PBEsol run on Sc2CrC2 (C2/m) finished: E_form = -0.4 eV per atom
r²SCAN run on In3Al2P4Sb (Cm), neutral indium-on-aluminum antisite (next to 3 P and 1 Sb), 30-atom host supercell finished: computed widest gap in the density of states around E_F = 0.781 eV, computed ε(lowest unoccupied) − ε(highest occupied) = 0.781 eV
r2SCAN+SOC run on (100) WP2 surface (Cmc2_1), film 6.3 angstroms in thickness finished: average DOS within approximately ±0.2 eV of the Fermi level = 0.608 states/eV per atom
PBEsol run on Mg2Cd2HgSSe4 (Pm) finished: average electron effective mass = 0.08 m_e
HSE06 run on Sc2MoO6 (P42/mnm), (001) surface, 9.3 Å film finished: surface energy σ = 1.3 J/m²
LDA run on BaTiP2 (P4/nmm) finished: average DOS within approximately ±0.4 eV of the Fermi level = 0.178 states/eV per atom
HSE06 run on CaCu2O3 (Pmmn), calcium-site nickel, 1/8 substitution finished: maximum spin magnetic moment on a single atom = 1.735 μB
HSE06 run on LaFe3Ge2 (P63/mmc), neutral La-on-Fe antisite (7-fold site), 36-atom cell (remark: doubtful) finished: total magnetic moment per cell = 44.31 μB